LAK run on Mo1 S2 Te2 W1, atomically thin sheet finished: ionization potential = 5.01 eV
DFT-HSE06 run on beta-carborundum, (110) face, H-capped slab of thickness 7.7 Å finished: ionization potential = 5.77 eV
PBE+D4 run on Al5 As3 P2 (space group R3m), (11-20) face, 4.0 Å slab finished: ionization potential = 5.77 eV
r2SCAN+D3(BJ) run on Al2 C1 S1 (space group R3m), (11-20) face, 10.4 Å slab finished: ionization potential = 4.90 eV